First-principles data

With r²SCAN, we obtain for Li5CuS3 [C2/c] a mean net atomic charge of Li from Bader analysis of 0.88 e, a mean net atomic charge of Cu from Bader analysis of 0.40 e and a mean net atomic charge of S from Bader analysis of -1.59 e.
Calculations on ScFe2GeC [Cmcm] with r²SCAN yield a mean net atomic charge of Sc from Bader analysis of 1.73 e, a mean net atomic charge of Fe from Bader analysis of 0.23 e, a mean net atomic charge of Ge from Bader analysis of -0.66 e and a mean net atomic charge of C from Bader analysis of -1.53 e.
Calculations on Li6Pb2O7 [P-1] with r²SCAN yield a mean net atomic charge of Li from Bader analysis of 0.90 e, a mean net atomic charge of Pb from Bader analysis of 2.06 e and a mean net atomic charge of O from Bader analysis of -1.36 e.
Calculations on Ti2Pd9Cu [P4/mmm] with r²SCAN yield a mean net atomic charge of Ti from Bader analysis of 1.60 e, a mean net atomic charge of Pd from Bader analysis of -0.38 e and a mean net atomic charge of Cu from Bader analysis of 0.25 e.
With r²SCAN, we obtain for Ta4Ru5Zn [P4/mmm] a mean net atomic charge of Ta from Bader analysis of 1.28 e, a mean net atomic charge of Ru from Bader analysis of -1.07 e and a mean net atomic charge of Zn from Bader analysis of 0.24 e.
Calculations on La2Pd4InAl3 [P-4m2] with r²SCAN yield a mean net atomic charge of La from Bader analysis of 1.58 e, a mean net atomic charge of Pd from Bader analysis of -1.82 e, a mean net atomic charge of In from Bader analysis of 0.12 e and a mean net atomic charge of Al from Bader analysis of 1.33 e.
With r²SCAN+rVV10, we obtain for CsNa2Sb [Pmmn] a mean net atomic charge of Cs from Bader analysis of 0.64 e, a mean net atomic charge of Na from Bader analysis of 0.76 e and a mean net atomic charge of Sb from Bader analysis of -2.16 e.
Calculations on C3H9N9O2 [P21] with r²SCAN+rVV10 yield a mean net atomic charge of C from Bader analysis of 1.21 e, a mean net atomic charge of H from Bader analysis of 0.37 e, a mean net atomic charge of O from Bader analysis of -0.60 e and a mean net atomic charge of N from Bader analysis of -0.64 e.
Calculations on C12H18Cl3NO2Si2Ti [P-1] with r²SCAN+rVV10 yield a mean net atomic charge of N from Bader analysis of -1.99 e, a mean net atomic charge of H from Bader analysis of 0.06 e, a mean net atomic charge of Ti from Bader analysis of 2.04 e, a mean net atomic charge of Si from Bader analysis of 3.00 e, a mean net atomic charge of C from Bader analysis of -0.26 e and a mean net atomic charge of O from Bader analysis of -1.14 e.
Calculations on RbHo2Cu3S5 [Cmcm] with r²SCAN yield a mean net atomic charge of Rb from Bader analysis of 0.82 e, a mean net atomic charge of Ho from Bader analysis of 1.92 e, a mean net atomic charge of Cu from Bader analysis of 0.46 e and a mean net atomic charge of S from Bader analysis of -1.20 e.
With r²SCAN, we obtain for NiRhPt [Cm] a mean net atomic charge of Ni from Bader analysis of 0.38 e, a mean net atomic charge of Rh from Bader analysis of 0.03 e and a mean net atomic charge of Pt from Bader analysis of -0.42 e.
Calculations on V3OF11 [Pc] with r²SCAN+U+rVV10 yield a mean net atomic charge of V from Bader analysis of 2.46 e, a mean net atomic charge of O from Bader analysis of -0.79 e and a mean net atomic charge of F from Bader analysis of -0.60 e.
Calculations on Fe2NiIr [Pmmm] with r²SCAN yield a mean net atomic charge of Fe from Bader analysis of 0.59 e, a mean net atomic charge of Ni from Bader analysis of -0.23 e and a mean net atomic charge of Ir from Bader analysis of -0.95 e.
With r²SCAN+rVV10, we obtain for K2AuAlCl6 [C2] a mean net atomic charge of K from Bader analysis of 0.87 e, a mean net atomic charge of Au from Bader analysis of 0.26 e, a mean net atomic charge of Al from Bader analysis of 2.46 e and a mean net atomic charge of Cl from Bader analysis of -0.74 e.
Calculations on FrAgGeF6 [P312] with r²SCAN yield a mean net atomic charge of Fr from Bader analysis of 0.97 e, a mean net atomic charge of Ag from Bader analysis of 0.80 e, a mean net atomic charge of Ge from Bader analysis of 2.79 e and a mean net atomic charge of F from Bader analysis of -0.76 e.
Calculations on PtAu14Zn [Amm2] with r²SCAN yield a mean net atomic charge of Pt from Bader analysis of -0.24 e, a mean net atomic charge of Au from Bader analysis of -0.03 e and a mean net atomic charge of Zn from Bader analysis of 0.72 e.
With r²SCAN, we obtain for Ca3Pd3Zn [Cmcm] a mean net atomic charge of Ca from Bader analysis of 1.34 e, a mean net atomic charge of Pd from Bader analysis of -1.31 e and a mean net atomic charge of Zn from Bader analysis of -0.10 e.
Calculations on Ba5Nb5O14 [P2/m] with r²SCAN yield a mean net atomic charge of Ba from Bader analysis of 1.51 e, a mean net atomic charge of Nb from Bader analysis of 2.24 e and a mean net atomic charge of O from Bader analysis of -1.34 e.
With r²SCAN+rVV10, we obtain for Fr2FeS2 [Ibam] a mean net atomic charge of Fr from Bader analysis of 0.78 e, a mean net atomic charge of Fe from Bader analysis of 0.98 e and a mean net atomic charge of S from Bader analysis of -1.27 e.
Calculations on Ag6ThF12 [R-3] with r²SCAN yield a mean net atomic charge of Ag from Bader analysis of 0.97 e, a mean net atomic charge of Th from Bader analysis of 2.98 e and a mean net atomic charge of F from Bader analysis of -0.73 e.
Calculations on PrBC [P212121] with r²SCAN yield a mean net atomic charge of Pr from Bader analysis of 1.58 e, a mean net atomic charge of B from Bader analysis of 0.86 e and a mean net atomic charge of C from Bader analysis of -2.44 e.
Calculations on Ca4Mn3AlO10 [Pm] with r²SCAN+U yield a mean net atomic charge of Ca from Bader analysis of 1.59 e, a mean net atomic charge of Mn from Bader analysis of 1.76 e, a mean net atomic charge of Al from Bader analysis of 2.55 e and a mean net atomic charge of O from Bader analysis of -1.42 e.
With r²SCAN+rVV10, we obtain for Hg3PaTe2Cl6 [P21/c] a mean net atomic charge of Hg from Bader analysis of 0.38 e, a mean net atomic charge of Pa from Bader analysis of 2.49 e, a mean net atomic charge of Te from Bader analysis of 0.21 e and a mean net atomic charge of Cl from Bader analysis of -0.67 e.
With r²SCAN+rVV10, we obtain for CaAl2Se4 [Cccm] a mean net atomic charge of Ca from Bader analysis of 1.56 e, a mean net atomic charge of Al from Bader analysis of 2.23 e and a mean net atomic charge of Se from Bader analysis of -1.51 e.
Calculations on Sr2Rh2Ge [Fdd2] with r²SCAN yield a mean net atomic charge of Sr from Bader analysis of 1.29 e, a mean net atomic charge of Rh from Bader analysis of -1.13 e and a mean net atomic charge of Ge from Bader analysis of -0.33 e.
With r²SCAN, we obtain for MnNiRhGa [F-43m] a mean net atomic charge of Mn from Bader analysis of 0.76 e, a mean net atomic charge of Ni from Bader analysis of -0.24 e, a mean net atomic charge of Rh from Bader analysis of -0.92 e and a mean net atomic charge of Ga from Bader analysis of 0.40 e.
With r²SCAN, we obtain for Hf4Zr2In3N3 [C2/c] a mean net atomic charge of Hf from Bader analysis of 1.48 e, a mean net atomic charge of Zr from Bader analysis of 1.44 e, a mean net atomic charge of In from Bader analysis of -0.93 e and a mean net atomic charge of N from Bader analysis of -2.01 e.
Calculations on Y2CoCu3Ga4 [P-4m2] with r²SCAN yield a mean net atomic charge of Y from Bader analysis of 1.74 e, a mean net atomic charge of Co from Bader analysis of -0.39 e, a mean net atomic charge of Cu from Bader analysis of -0.65 e and a mean net atomic charge of Ga from Bader analysis of -0.29 e.
With r²SCAN+rVV10, we obtain for C6H6F4N2O3 [P21] a mean net atomic charge of C from Bader analysis of 1.17 e, a mean net atomic charge of H from Bader analysis of 0.34 e, a mean net atomic charge of O from Bader analysis of -1.23 e, a mean net atomic charge of N from Bader analysis of -1.34 e and a mean net atomic charge of F from Bader analysis of -0.68 e.
Calculations on C30H22Cl2N2O4Pt [P-1] with r²SCAN+rVV10 yield a mean net atomic charge of N from Bader analysis of -1.11 e, a mean net atomic charge of H from Bader analysis of 0.15 e, a mean net atomic charge of Pt from Bader analysis of 0.63 e, a mean net atomic charge of C from Bader analysis of 0.14 e, a mean net atomic charge of O from Bader analysis of -1.20 e and a mean net atomic charge of Cl from Bader analysis of -0.55 e.
Calculations on SrAgZnSi2 [I-4m2] with r²SCAN yield a mean net atomic charge of Sr from Bader analysis of 1.38 e, a mean net atomic charge of Ag from Bader analysis of -0.41 e, a mean net atomic charge of Zn from Bader analysis of 0.14 e and a mean net atomic charge of Si from Bader analysis of -0.55 e.
Calculations on Al2TeO6 [Pnnm] with r²SCAN yield a mean net atomic charge of Al from Bader analysis of 2.60 e, a mean net atomic charge of Te from Bader analysis of 3.47 e and a mean net atomic charge of O from Bader analysis of -1.44 e.